| formula | space group | case | functional | result | experimental value |
|---|---|---|---|---|---|
| Ti<sub>4</sub>CrMoN<sub>6</sub> | C2/m | +1.2% uniaxial strain parallel to [100] | PBEsol | length of lattice vector a 5.205 angstrom; b lattice parameter 8.881 angstrom; c 5.122 angstrom; ρ<sub>calc</sub> 6.312 g/cc; nearest-neighbor distance averaged over all atoms 2.072 angstrom; shortest Mo nearest-neighbour distance 2.142 angstrom | - |
| 1T-TaS<sub>2</sub> | - | - | PBE+D3(BJ) | length of lattice vector a 3.327 angstrom; c 5.782 angstrom; ρ<sub>calc</sub> 7.342 g/cc; nearest-neighbor distance averaged over all atoms 2.466 angstrom; shortest S nearest-neighbour distance 2.466 angstrom; first-shell S bond distance (max.) 2.466 angstrom | a = 3.365, c = 5.853 Å (1T, subcell, modified by charge density waves), density = 7.16 g/cm³ (1s, x-ray) |
| Mg<sub>2</sub>CrMoO<sub>8</sub> | Amm2 | -2.25% uniaxial strain parallel to [100] | PBEsol | length of lattice vector a 6.219 angstrom; b lattice parameter 5.643 angstrom; c 8.490 angstrom; ρ<sub>calc</sub> 3.618 g/cc; nearest-neighbor distance averaged over all atoms 1.754 angstrom; shortest O nearest-neighbour distance 1.615 angstrom | - |
| Sc<sub>5</sub>In<sub>2</sub>N<sub>7</sub> | C2/m | - | PBEsol | length of lattice vector a 13.97 angstrom; b lattice parameter 3.212 angstrom; c 7.802 angstrom; ρ<sub>calc</sub> 5.650 g/cc; nearest-neighbor distance averaged over all atoms 2.232 angstrom; conventional unit-cell parameter β 111.9 deg | - |
| AlBN2 | P-4m2 | -1.2% biaxial strain in the (001) plane | LDA | length of lattice vector a 2.743 angstrom; c 4.134 angstrom; ρ<sub>calc</sub> 3.513 g/cc; nearest-neighbor distance averaged over all atoms 1.671 angstrom; shortest Al nearest-neighbour distance 1.826 angstrom; first-shell Al bond distance (max.) 1.826 angstrom | - |
| TaVSe<sub>5</sub> | Cmcm | at 6 gigapascals | r2SCAN | length of lattice vector a 8.084 angstrom; b lattice parameter 10.72 angstrom; c 8.631 angstrom; ρ<sub>calc</sub> 5.565 g/cc; nearest-neighbor distance averaged over all atoms 2.327 angstrom; ⟨d⟩ from the Se site to its 2 NNs 2.373 angstrom | - |
| Gd<sub>2</sub>HfO<sub>5</sub> | Cmcm | - | PBE+U | length of lattice vector a 4.147 angstrom; b lattice parameter 11.46 angstrom; c 10.99 angstrom | - |
| In8P7As | Cm | -2% biaxial strain in the (010) plane | r2SCAN | length of lattice vector a 14.23 angstrom; b lattice parameter 8.510 angstrom; c 7.116 angstrom; ρ<sub>calc</sub> 4.946 g/cc; nearest-neighbor distance averaged over all atoms 2.531 angstrom; shortest P nearest-neighbour distance 2.523 angstrom | - |
| InGa<sub>4</sub>Sb<sub>5</sub> | I-4m2 | - | PBEsol | length of lattice vector a 4.383 angstrom; c 30.93 angstrom; ρ<sub>calc</sub> 5.602 g/cc; nearest-neighbor distance averaged over all atoms 2.669 angstrom | - |
| Ti<sub>4</sub>Al<sub>2</sub>CN | P-3m1 | biaxially strained by +0.75% in the (0001) plane | PBE | length of lattice vector a 3.058 angstrom; c 13.61 angstrom; ρ<sub>calc</sub> 4.089 g/cc; nearest-neighbor distance averaged over all atoms 2.291 angstrom; shortest C nearest-neighbour distance 2.109 angstrom; first-shell C bond distance (max.) 2.109 angstrom | unstrained Ti2AlC0.5N0.5 (alloy, 211 MAX phase, P63/mmc): density = 4.2 g/cm³ |
| NbVN<sub>2</sub> | P3m1 | - | PBEsol | length of lattice vector a 3.073 angstrom; c 5.684 angstrom; ρ<sub>calc</sub> 6.141 g/cc; nearest-neighbor distance averaged over all atoms 1.896 angstrom | - |
| Hf2ZrSSe5 | P3m1 | - | PBE+D3(BJ) | length of lattice vector a 3.706 angstrom; c 18.03 angstrom; ρ<sub>calc</sub> 6.775 g/cc; nearest-neighbor distance averaged over all atoms 2.644 angstrom; shortest Se nearest-neighbour distance 2.664 angstrom; first-shell Se bond distance (max.) 2.696 angstrom | - |
| Hf<sub>2</sub>Ti<sub>3</sub>N<sub>5</sub> | R-3m | +0.8% uniaxial strain parallel to [0001] | PBEsol | length of lattice vector a 3.059 angstrom; c 37.67 angstrom; ρ<sub>calc</sub> 9.309 g/cc; nearest-neighbor distance averaged over all atoms 2.159 angstrom; shortest Hf nearest-neighbour distance 2.205 angstrom; first-shell Hf bond distance (max.) 2.224 angstrom | - |
| Pb2ZrTiO6 | Pmm2 | -1.5% uniaxial strain along [010] | PBEsol | length of lattice vector a 4.016 angstrom; b lattice parameter 7.821 angstrom; c 4.316 angstrom; ρ<sub>calc</sub> 7.956 g/cc; nearest-neighbor distance averaged over all atoms 2.031 angstrom; shortest Zr nearest-neighbour distance 1.966 angstrom | - |
| Nb<sub>2</sub>AsP | Cm | - | PBE | length of lattice vector a 12.07 angstrom; b lattice parameter 3.398 angstrom; c 6.841 angstrom; ρ<sub>calc</sub> 7.194 g/cc; nearest-neighbor distance averaged over all atoms 2.561 angstrom; conventional unit-cell parameter β 106.3 deg | - |
| InGa2AlSe6 | R3 | +0.8% biaxial strain in the (0001) plane | PBEsol | length of lattice vector a 6.625 angstrom; c 17.57 angstrom; ρ<sub>calc</sub> 5.631 g/cc; nearest-neighbor distance averaged over all atoms 2.561 angstrom; shortest Se nearest-neighbour distance 2.540 angstrom; first-shell Se bond distance (max.) 2.807 angstrom | - |